Calculated properties

compound, symmetry, case, theory, result
PrMg2Cu9, P63/mmc, -, DFT-r2SCAN, formation energy -0.15 eV/atom
Nb2VSe4, C2/m, "neutral vacant Se site (Va_Se), Se-rich conditions", r²SCAN+rVV10, formation energy 3.89 eV
LaPd2Ga, Pnma, -, DFT-r2SCAN, formation energy -0.90 eV/atom
Sr4GeN4, P21/c, -, DFT-r2SCAN, magnetic moment 0.00 μB/atom
Y18Cu6ZrSi5S42, R3, -, r²SCANh, theoretical band gap 2.77 eV
Ti3V2Mn3, Immm, -, DFT-r2SCAN, elongation of the equilibrium shape 1.04; flatness of the equilibrium shape 1.03; mean surface energy of the equilibrium shape 2.092 J/m²; formation energy of a 5 nm particle 0.123 eV per atom
Ba2SrTi2O7, I4/mmm, -, DFT-HSE06, volume 13.8 Å³/atom
ScAsTe4, Pmn21, no spin, rev-vdW-DF2, formation energy -0.47 eV/atom